First-principles data

r2SCAN predicts that Zr₂PtAl₃ [#166] has a states at Fermi level with spin-orbit coupling of 0.31 per eV per atom.
r2SCAN+rVV10 gives Sn₂Bi₂Po₅ [#164] a states at Fermi level with spin-orbit coupling of 0.06 per eV per atom.